At the r²SCAN+rVV10 level, a Si atom (in C3H9Si; bonded to 3 C, and to O of the surface) of the adsorbed product of the step SiMe3(NMe2) → SiMe3* + NMe2* on W(110)-(2×1)-O (θ = 1/2, 3-fold hollow sites) (adsorbate coverage of 0.88 per nm²) (remark: the product may have lower forms) shows a silicon–carbon bond length of 1.86 Å, a Si–O bond length to the surface of 1.72 Å and a perpendicular height above the outermost heavy atom of the adsorbate-free substrate of 2.0 Å.
At the r²SCAN+rVV10 level, a Si atom (bonded to C and 3 Cl, and to N of the surface) of intact adsorbed SiMeCl3 on clean TiN(100) slab (adsorbate coverage of 0.86 per nm²) (remark: at best metastable, as a reacted form is lower) shows a silicon–carbon bond length of 1.88 Å, a length of the shortest silicon–chlorine bond of 2.17 Å, a d<sub>max</sub>(Si–Cl) of 2.35 Å, a Si–N bond length to the surface of 1.72 Å and a perpendicular height above the outermost heavy atom of the adsorbate-free substrate of 2.0 Å.
According to r²SCAN+rVV10, a Si atom (bonded to C and 3 Cl) of intact adsorbed SiMeCl3 on bare Ru(0001) surface (adsorbate coverage of 0.99 per nm²) (remark: at best metastable, as a reacted form is lower) has a silicon–carbon bond length of 1.83 Å, a length of the shortest silicon–chlorine bond of 2.03 Å, a d<sub>max</sub>(Si–Cl) of 2.07 Å and a perpendicular height above the outermost heavy atom of the adsorbate-free substrate of 3.6 Å.
According to r²SCAN+rVV10, a Si atom (in C6H18Cl2GeSbSi2; bonded to 3 C and Sb; one of 2 alike) of the adsorbed product of the step O-GeCl3* + Sb(SiMe3)3 → O-GeCl2(Sb(SiMe3)2)* + SiMe3Cl (earlier: GeCl4 binds at O-H and loses Cl as HCl) on α-cristobalite SiO2(101) with 4.9 single silanols per nm² (coverage 0.61 per nm²) (remark: the product may have lower forms) has a silicon–carbon bond length of 1.87 Å, a silicon–antimony bond length of 2.62 Å and a perpendicular height above the outermost heavy atom of the adsorbate-free substrate of 3.0 Å.